Calculated properties

At the transition-state theory on r2SCAN+rVV10 level, the reaction O-H* + Ta(NMe2)5 → O-Ta(NMe2)4* + HNMe2 (Ta(NMe2)5 = pentakis(dimethylamido)tantalum) at a full inhibitor layer of bis(dimethylamino)dimethylsilane (bound by SiMe2(NMe2)2 + H* → SiC4H12N* + C2H7N; 2.1 per nm²), less one molecule per cell, on amorphous SiO2 with 4.1 OH per nm² (1.45 nm² cell, gas at 10 Pa) (remark: not checked against measurements; one patch of a glass that a learned potential made; the reference layer relaxed to a lower form; the slab has a lower form; with estimated vibrations) shows an Arrhenius activation energy for reaction from the adsorbed state (250 °C) of 0.41 eV, a log10(ν / s⁻¹) of the reaction out of the adsorbed state at 250 °C of 14.4, a log k (base 10, k in s⁻¹) for the surface reaction from the adsorbed state at 250 °C of 10.4, a log10(k_rev/s⁻¹) at 250 °C of 10.8 and a log10 of the reaction probability per surface collision at 250 °C of -2.2.
According to transition-state theory on rev-vdW-DF2//r2SCAN+rVV10, the reaction NMe3 → C3H9N* (in which the surface's N-Si bond parts; NMe3 = trimethylamine) on NH2/NH-terminated amorphous Si3N4 (4.3 NH2/nm², 4.3 NH/nm²) (1.16 nm² supercell, gas pressure 10 Pa) (remark: this method missed its lab check on sticking probabilities; its edge-sharing tetrahedra may be unusually reactive; one patch of a glass that a learned potential made; the slab has a lower form) has an Arrhenius activation energy for reaction from the adsorbed state (250 °C) of 1.29 eV, a log k (base 10, k in s⁻¹) for the surface reaction from the adsorbed state at 250 °C of -1.2 and a log10 of forward reaction events per site per second at 250 °C, disregarding the reverse reaction of -8.6.